First-principles data

Within r2SCAN, the (112) surface of MgPd$_5$Sb (space group #123) is found to have a workfunction of 4.7 eV.
the (0001) hexagonal DyPt4In4 surface (space group P63/mmc) was studied in r2SCAN, where its workfunction equals 4.4 eV.
The (103) surface of Rh$_2$CdGa (space group #123) was studied in r2SCAN, where its workfunction equals 4.4 eV.
The (100) surface of MnGaGe (space group P4/nmm) was studied in r2SCAN, where its workfunction equals 4.2 eV.